First-principles data

ordered WS₀.₅Se₁.₅ (space group No. 12), freestanding sheet, 2-layer-thick film; rev-vdW-DF2 (remark: doubtful); electron effective mass m*: 0.52 m_0
ordered Ga₀.₂Al₀.₈As (space group No. 44), (100) surface plane, 8.0-Å-thick slab; PBEsol; nearest-neighbor distance averaged over all atoms: 2.441 angstrom; separation of the film's two opposite outermost atomic planes: 6.547 angstrom; shortest nearest-neighbor distance: 2.429 angstrom